monoclinic ZrO2 (P2_1/c, no. 14), chlorine on the oxygen site neighboring tantalum on the zirconium site, charge 0, spin 1, on the O site with 3 Zr at a mean 2.09 Å, about C1 symmetry, nucleus: O with 3 Zr at 2.14 to 2.29 Å and 1 Ta at 2.22 Å, 2.22 Å from the atom with the most spin / PBEsol on HSE06 geometries / ¹⁷O isotropic hyperfine coupling constant: 1.12 MHz / axial component of the ¹⁷O hyperfine tensor, (A∥ − A_iso)/2: 1.67 MHz / ¹⁷O quadrupole coupling constant: -1.82 MHz / spin-up minus spin-down electron count in the atom's Voronoi cell: 0.064 electrons
amorphous SiO2 on amorphous InGaZnO4, O atom (bonded to 1 Zn at 1.98 Å and 2 In at 2.01 to 2.03 Å; 3.0 Å from the defect's centre; 1.0 Å into the amorphous InGaZnO4 from the interface) at an O vacancy (charge 0; 2.2 Å into the amorphous InGaZnO4 from the interface) in a stack / HSE06 ΔSCF (remark: atoms' shifts narrowly missed their lab check; one small model of the interface) / ΔEB(O 1s) referenced to the average line position inside the a-InGaZnO4 layer without the defect: -0.07 eV